Computed values

InGaAs2 [R-3m], +1.6% biaxial strain in the (0001) plane, other dimensions held
functional: PBE
N(E) within ~0.2 eV of E_F: 0.590 states/eV per atom
avg. Fermi velocity v_F: 7.381 10⁵ m/s
strain-induced change in total energy: 4.386 meV/atom
mean in-plane stress σ_∥ (positive = tensile): 2.083 GPa